Calculated properties

| compound | symmetry | case | method | remark | result |
|---|---|---|---|---|---|
| V2CN | P4/mmm | - | r²SCAN | doubtful: it includes the strain energy of another functional's geometry | ΔE_f -0.9 eV/atom |
| triclinic YInZn2Si2N6 | No. 1 | - | GGA-PBE | doubtful | directionally averaged hole effective mass (harmonic mean) 1.423 mₑ |
| monoclinic W2SSe3 | No. 10 | - | PBE+D3(BJ) | - | cell length a 5.621 Å; b-axis length 3.249 Å; lattice parameter c 12.66 Å; D_calc 9.148 g/cm3; mean nearest-neighbor separation 2.470 Å; β (conventional cell) 90.51 ° |
| tetragonal zinc aluminum selenide (ZnAl2Se4) | No. 82 | - | PET-OMat-S+D3(BJ) (machine-learned potential) | - | elastic stiffness coefficient c44 40.62 GPa; ν_H 0.236; isotropic aggregate V_P 4.322 km/s; transverse wave speed c_T in a polycrystalline solid 2.539 km/s; Debye temperature from elastic constants 292.3 K |
| monoclinic vanadium platinum selenide (VPt2Se6) | No. 12 | - | r2SCAN+rVV10 | doubtful: the cell's symmetry or starting geometry may have kept it from a lower structure | magnetic moment 0.2 μB per atom |
| orthorhombic InAlPAs | No. 25 | neutral As_In center, 32-atom cell | GGA-PBE | - | mean outward relaxation of the nearest neighbours around the defect -0.008 Å; largest host-atom relaxation distance 0.046 Å |
| CuAu-ordered AlGaN2 | - | neutral N_i center, 32-atom cell | r²SCAN | - | calculated occupied-unoccupied gap 1.471 eV |
| ScTiCN | R3m | (11-20) surface, 9.4 Å film | GGA-PBE | doubtful | near-Fermi-level density of states (DOS, window half-width ≈ 0.2 eV) 0.107 states/eV per atom |
| tetragonal lithium cobalt arsenide (LiCoAs) | No. 129 | (1 0 0)-oriented surface, 9.4 Å film | GGA-PBEsol | - | near-Fermi-level density of states (DOS, window half-width ≈ 0.2 eV) 0.685 states/eV per atom |
| ThCr2Si2-type BaRh2As2(1 0 1) slab | No. 139 | 7.7 Å film | GGA-PBEsol | - | near-Fermi-level density of states (DOS, window half-width ≈ 0.2 eV) 0.302 states/eV per atom |
| monoclinic intermetallic Ni3Al4 | No. 12 | - | GGA-PBEsol | - | ΔE_f -0.4 eV/atom |
| polar orthorhombic ZrO2 | - | N_O center (3-fold site), 1 in 16 | GGA-PBEsol | - | total spin moment m_s of the cell 1 μ_B |